We ran RPBE + dilute-defect thermodynamics with r²SCAN vibrations on an Al vacancy defect in Al3 Cu2 in P-3m1, no. 164 (2-fold Wyckoff position with site symmetry 3m.) (remark: the same calculation in r2SCAN missed its lab check on diffusion in compounds) and found that its log10 c<sub>eq</sub> (per lattice site) at 400 °C, stoichiometric composition is -5.2, its log10 of the equilibrium defect concentration per lattice site at 400 °C with 0.2 at.% excess Al is -5.2 and its log10 of the equilibrium defect concentration per lattice site at 400 °C with 0.2 at.% excess Cu is -5.2.
We ran r²SCAN + dilute-defect thermodynamics with r²SCAN vibrations on Si vacancy in Hf2Si in I4/mcm (remark: this method missed its lab check on diffusion in compounds) and found that its log10 c<sub>eq</sub> (per lattice site) at 400 °C, stoichiometric composition is -19.3, its log10 of the equilibrium defect concentration per lattice site at 400 °C with 0.2 at.% excess Hf is -3.3 and its log10 of the equilibrium defect concentration per lattice site at 400 °C with 0.2 at.% excess Si is -30.5.
We ran r²SCAN + dilute-defect thermodynamics with r²SCAN vibrations on antisite Re on the Al sublattice in Al6 Re1 in Cmcm, no. 63 (..m site of multiplicity 8) (remark: not checked against measurements) and found that its log10 c<sub>eq</sub> (per lattice site) at 400 °C, stoichiometric composition is -20.9, its log10 of the equilibrium defect concentration per lattice site at 400 °C with 0.2 at.% excess Al is -29.1 and its log10 of the equilibrium defect concentration per lattice site at 400 °C with 0.2 at.% excess Re is -11.3.
We ran PBEsol + dilute-defect thermodynamics with r²SCAN vibrations on zirconium antisite on the aluminum site paired with aluminum interstitial in Al1 Zr3 in Pm-3m, no. 221 (lowest-energy structure identified) (remark: not checked against measurements) and found that its log10 c<sub>eq</sub> (per lattice site) at 400 °C, stoichiometric composition is -27.6, its log10 of the equilibrium defect concentration per lattice site at 400 °C with 0.2 at.% excess Al is -28.4 and its log10 of the equilibrium defect concentration per lattice site at 400 °C with 0.2 at.% excess Zr is -26.8.